formula  case  functional  remark  CBM weight on Al [%]  CBM exchange splitting ΔE$_{ex}$ (minority − majority) [eV]
3C-SiC (F-43m) with Al on 0.926% of the C sites (4.5×10²⁰ cm⁻³)  periodic array of neutral dopants, at the undoped r2SCAN lattice, no spin-orbit coupling  TASK on r²SCAN geometries  not checked against measurements  1.0  0.009